Calculated properties

an isolated pair of neutral Si and Sc atoms, lowest electronic state found, head-on collision, by centre-of-mass energy; scalar-relativistic r²SCAN (remark: not checked against measurements); minimum internuclear distance at a collision energy of 1000 eV 0.4349 Å; minimum internuclear distance at a collision energy of 3000 eV 0.2785 Å